Calculations on SnGe4Se4Te (R3m) with HSE06 yield a formation energy from the elements of -0.2 eV per atom.